First-principles data

B6 Co1 Mg2 [Pbam] | DFT-r2SCAN (remark: metallic, and in good metals electrons carry most of the heat) | bulk over shear modulus: 1.22 | longitudinal sound speed: 10.4 km/s | transverse sound speed: 6.52 km/s | mean sound speed: 7.18 km/s | Debye temperature: 1039 K | minimum lattice thermal conductivity: 3.1 W/(m K)